Simulation summary

* O vacancy with added H and F near the interface of orthorhombic Hf0.5Zr0.5O2(100) on amorphous SiO2, offset 0.7 Å from interface no. 1 toward the interior of the orthorhombic Hf$_{0.5}$Zr$_{0.5}$O$_2$: HSE (remark: one site in one model; its depth differs with its charge; this method missed its lab check) (+2/0) charge transition level above the VBM of orthorhombic Hf$_{0.5}$Zr$_{0.5}$O$_2$ 4.25 eV, (0/-2) charge transition level above the VBM of orthorhombic Hf$_{0.5}$Zr$_{0.5}$O$_2$ 5.20 eV
* CCC(a) → C2(a) + C(a), CoSi$_2$(110), Co/Si termination: rev-vdW-DF2 (remark: not checked against measurements) reaction energy relative to isolated adsorbed species, without coadsorbate interactions 0.55 eV
* HfO$_2$ (polar orthorhombic Pca2₁) doped with Ba on 6.25% of the cation sublattice and charge-balanced by vacancies on 3.12% of O sites, single-domain (111) epitaxial film at 0% in-plane biaxial strain, single Hf$_{30}$Ba$_2$O$_{62}$ SQS, 1 ∥ long axis, 3 ∥ polarization defined relative to the fluorite phase: DFT-LDA (remark: not checked against measurements) e33 -1.64 C/m2, e31 -1.26 C/m2, e32 -1.73 C/m2, e15 -0.21 C/m2, e24 0.49 C/m2
* carbon in Fd-3m, cubic, hydrogen at an interstitial site next to a substitutional germanium dopant (H$_{i}$–Ge$_{C}$), charge +1, C1 symmetry, local vibrational mode: the highest of 2, an asymmetric C-H-C stretch: r²SCAN (remark: rough, as the stretch pulls hard on its neighbours) H→D isotope shift of the defect's harmonic vibrational frequency -889.4 cm-1, ratio of harmonic wavenumbers before and after replacing the H atom in the defect with deuterium 1.395
* MoS$_2$ monolayer with 2.9 added F atoms/nm², recoil ejection of S2MoF3 from the surface, 1.40 nm² cell, 0 K, one simulation of a 4.113 eV kick along the outward normal to the whole S$_2$MoF$_3$ unit, which is anchored by 2 S-Mo bonds and whose S sits 3.93 Å below the top atom: r2SCAN molecular dynamics E$_k$ of S$_2$MoF$_3$ normal to the surface (t = 27.66 fs) 3.43 eV, E$_k$ of S$_2$MoF$_3$ normal to the surface (t = 60.35 fs) 2.28 eV, E$_k$ of S$_2$MoF$_3$ normal to the surface (t = 99.58 fs) 1.24 eV, E$_k$ of S$_2$MoF$_3$ normal to the surface (t = 158.42 fs) 0.59 eV
* one adsorbed gold atom at a step with a triangular microfacet (B type) on the (0001) surface of cobalt: r2SCAN+rVV10 (remark: this method missed its lab check on metal adatoms) E$_{ads}$ at the step foot (vs. free atom, negative = bound) -4.146 eV
* scission of Al(C$_2$H$_5$)(CH$_3$)* into Al(C$_2$H$_5$)* and CH$_3$* on Al-terminated ZrAl$_3$ (110) in the D0₂₃ (ZrAl3-type) structure: rev-vdW-DF2 (remark: this method missed its lab check; the top lies below the separated reactants or products) activation energy from the adsorbed reactant -0.02 eV
* wurtzite AlN in P63mc, Mg on Al's site next to Zn on Al's site, in its lowest form at each charge: HSE (remark: not checked against measurements) defect level E(0/-1) − E$_v$, hydrostatic strain with ΔV/V₀ = -1.5% 0.593 eV, defect level E(0/-1) − E$_v$, hydrostatic strain with ΔV/V₀ = +1.5% 0.605 eV, defect level E(0/-1) − E$_v$, (001) biaxial strain of -2% 0.824 eV, defect level E(0/-1) − E$_v$, (001) biaxial strain of +2% 0.393 eV, ε(0/-1) − E$_{VBM}$ for the lowest-energy orientation under [100] uniaxial stress at -1% strain 0.664 eV, ε(0/-1) − E$_{VBM}$ for the lowest-energy orientation under [100] uniaxial stress at +1% strain 0.588 eV
* SiO$_2$(101) (α-cristobalite, 4.9 single silanols/nm²), band of the rock of OH2 bonded to La (mixed with the wag of OH2 bonded to La; one mode per cell) at the reacting site after the step La-O-H* + Hf(NMe2)4 → La-O-Hf(NMe2)3* + HNMe2 (earlier: LaCp3 binds at O-H and loses Cp as CpH, then H2O replaces the grafted group's Cp with OH, releasing CpH (twice)), cell area 1.6 nm²: rev-vdW-DF2 (remark: such values missed their lab check in r2SCAN+rVV10; other bonds also changed, which the equation doesn't show; the product may have lower forms) harmonic frequency 788 cm-1
* normal Ge-Ge bond near the interface between nitrided GeO$_2$ and Ge(001), 1.1 Å into the Ge from interface 2, at a site bonded to 3 Ge + 1 N: HSE (remark: one site in one model; its rebonding leaves an atom further out short of a bond) total spin moment in charge state +1 1 μ_B, shortest distance across the site, Ge-Ge (charge state +1) 4.22 Å, maximum Hirshfeld spin moment on a single atom (Ge), charge state +1 0.38 μ_B
* monoclinic zirconia in P2$_1$/c, monoclinic, tantalum substitutional on zirconium next to a nitrogen substitutional on oxygen (Ta$_{Zr}$–N$_{O}$), charge +1, spin 1/2, on the O site with 3 Zr at a mean 2.09 Å, about C1 symmetry, nucleus: O with 3 Zr at 2.03 to 2.18 Å, 2.81 Å from the atom with the most spin: r2SCAN on HSE06 geometries (remark: this charge is never the stable one; in a test radical the isotropic part was over 25% off the all-electron value) ¹⁷O Fermi contact term -10.8 MHz, anisotropic ¹⁷O hyperfine coupling constant b (A∥ = a + 2b) -5.55 MHz
* Al atom adsorbed on the surface of a freestanding 1T-SnS$_2$ monolayer: rev-vdW-DF2 (remark: a shallow level, mostly set by the cell's size; depends on the cell's size; the adatom has sunk in, nearly as a split interstitial; the same atoms are lower as another defect; such values missed their lab check) E(+/0) - E$_{VBM}$ 1.08 eV, E$_{CBM}$ - E(+/0) 0.41 eV, vacuum-referenced (+1/0) charge transition level -5.87 eV
* hydroxylated wurtzite ZnO(10-10), with 3.0 terminal OH, 3.0 bridging OH and 3.0 H2O per nm², reaction O-H* + AlMe3 → O-AlMe2* + CH4 (first ligand exchange), 1.34 nm² cell: RPBE//r2SCAN+rVV10 (remark: not checked against measurements) adsorption energy prior to reaction, negative for binding -0.34 eV, reaction energy after desorption of the gaseous product, relative to the separated reactants -2.36 eV, reaction energy from separated reactants to adsorbed products, before desorption -2.17 eV, product desorption energy -0.19 eV
* a single Zn adatom at a B step (with a triangular microfacet) of Hf(0001): RPBE (remark: the same calculation in r2SCAN+rVV10 missed its lab check on barriers; the program warned about an electronic state) edge-diffusion activation barrier at the lower step edge (hop mechanism) 0.406 eV, activation energy for hopping down over the step edge, starting at the upper edge 0.529 eV, ESB for a descending hop (descent transition state relative to terrace transition state) 0.379 eV
* amorphous In-Zn oxide (In:Zn = 5:1), In atom (bonded to 5 O and 1 H; to 5 O without the defect; 1.98 Å from the defect) at interstitial H (charge -1; as H on metal; nearest metals Zn at 1.7 Å, In at 2.0 Å, Zn at 2.5 Å, Zn at 3.2 Å and In at 3.3 Å): LAK on r2SCAN geometries (remark: such values missed their lab check, which had only other elements; a learned potential made the glass; usually not the lowest form at this charge) ¹¹⁵In NMR quadrupolar coupling parameter C_Q -131 MHz
* zinc-blende aluminum phosphide, ruthenium substitutional on aluminum (Ru$_{Al}$), q = +1: GGA-PBEsol Ru–P distance to the 4 nearest P neighbors 2.27 Å, radial force constant k$_r$ between Ru and each of its 4 nearest P neighbours 10.0 eV/Å²